First-principles data

With PET-OMAD-S (machine-learned potential), we obtain for Ta substituting for Zr (next to 12 Zn and 4 Zr) in ScZr3Zn8 [P3m1] (1 in 9) a substitution energy of 0.77 eV.
Calculations on Cs2TlCl5 [I4mm] with GW (G0W0@r2SCAN) yield a theoretical minimum direct band gap of 5.065 eV.
With DFT (PBEsol), we obtain for Rb2Ga2As2O [C2/m, #12] (remark: doubtful) an average high-frequency dielectric constant of 7.732 and a zero-frequency electronic refractive index (directional average) of 2.781.
With r2SCAN meta-GGA, we obtain for an iridium dopant on a silicon site (IrSi) in SiC2N4 [Pn-3m, #224] (1 in 8) a cell parameter a of 6.703 Å, a mean distance between the dopant and its 4 nearest neighbours of 1.901 Å and a volume change per atom of 2.796 %.
Calculations on a neutral missing selenium atom (VSe) (next to 2 Cu) in a sheet of Cu2Sb2Se5 (36-atom cell) with HISS yield an electronic density of states near the Fermi level (within about 0.4 eV) of 0.374 states/eV per atom.
With r2SCAN meta-GGA, we obtain for Nb2Mo3(110) [P4/mmm, #123] (4.5 Å film) (remark: doubtful) an electronic density of states near the Fermi level (within about 0.2 eV) of 1.463 states/eV per atom.
With HSE06 hybrid DFT, we obtain for Y3Sc3C2 [C2] an electronic density of states near the Fermi level (within about 0.4 eV) of 0.758 states/eV per atom, a shear modulus (VRH average) of 41.12 GPa, an isotropic Young's modulus in the Voigt–Reuss–Hill (VRH) scheme of 101.5 GPa, a frequency of the highest optical mode at Γ in the computed cell of 462.0 cm-1, an enthalpy of mixing ΔH_mix from the Immm end members Y3C and Sc3C of 35.35 meV per atom and a VRH Poisson's ratio of 0.235.
With DFT-LDA, we obtain for the (11-20) surface of Al4PAs3 [P3m1] (7.9 Å film) (remark: doubtful: it includes the strain energy of another functional's geometry) a surface energy γ of 0.88 J/m².
With mBEEF, we obtain for a neutral Al vacancy (site 2 of 3) in Ni2AgAl3 [P3m1] (24-atom cell) an electronic density of states near the Fermi level (within about 0.4 eV) of 0.524 states/eV per atom.
With DFT-LDA, we obtain for Cd2HgO3(010) [Imm2, #44] (21.7 Å film) an E_vac − E_VBM of 5.96 eV.
Calculations on the (11-20) surface of CsCaSbBr6 [P312] (7.3 Å film) with optB88-vdW (remark: doubtful: it includes the strain energy of another functional's geometry) yield a surface energy γ of 0.23 J/m².
With PET-MAD-S 1.6 (machine-learned potential), we obtain for LaPt2Au2 [Immm, #71] (remark: doubtful: it relaxed to a cell whose proportions differ from the given one's by over 8%) an E_f of -0.62 eV atom⁻¹.
With HLE16, we obtain for a selenium dopant on a bromine site (Se_Br) in HfVBr6 [P-31m, #162] (1 in 18) (remark: doubtful) a M_tot per cell of 8.001 Bohr magnetons and a largest on-site spin moment of 2.924 Bohr magnetons.
Calculations on EuMg2SiGe [Cmcm, #63] with PET-OMat-S (machine-learned potential) yield a K_0 of 51 GPa.
With HSE06 hybrid DFT, we obtain for a (110)-oriented film of SrCaAuAg (about 8 Å thick, with Zn for the outermost Ag) an electronic density of states near the Fermi level (within about 0.2 eV) of 0.698 states/eV per atom.
Calculations on In4Ga3Sb7 [Imm2, #44] with r2SCAN meta-GGA yield a cell parameter a of 4.507 Å, a b of 4.507 Å and a cell length c of 44.70 Å.
With r2SCAN meta-GGA, we obtain for a chlorine dopant on an oxygen site (ClO) (site 5 of 5) in CaH2ZnSiO5 [Cc, #9] (1 in 20) a theoretical width of the largest electronic gap close to E_F of 3.606 eV and a theoretical E_LUMO − E_HOMO of 0.000 eV.
With DFT (PBEsol), we obtain for Y6Ni3PtAg6 [P-6, #174] a mean atomic volume of 20.0 A^3/atom.
With DFT-LDA, we obtain for a (101)-oriented surface of Rb2TeCl6 (rubidium hexachlorotellurate) [I4/m, #87] (17.7 Å film) (remark: doubtful: it includes the strain energy of another functional's geometry) a surface energy γ of 0.16 J/m².
Calculations on Zn2GaNO2 [Cmc21, #36] with DFT (PBEsol) yield a mean atomic volume of 11.7 A^3/atom.
With r2SCAN-L, we obtain for Hf substituting for Ti in TiTa5Al2C4 [P3m1] (1 in 4) (remark: doubtful: it includes the strain energy of another functional's geometry) a substitution energy of 0.17 eV.
With HSE06 hybrid DFT, we obtain for FeCo6Ga3(010) [P21/m, #11] (8.0 Å film) a WF of 4.49 eV.
Calculations on a free-standing 2D crystal of NbTeI3 [P2/c, #13] (1 layer) with HSE06+D3(BJ) yield a theoretical E_gap of 1.48 eV.
Calculations on La2STe2(100) [Cmc21, #36] (9.0 Å film) with rev-vdW-DF2 yield an electron affinity χ of 3.46 eV.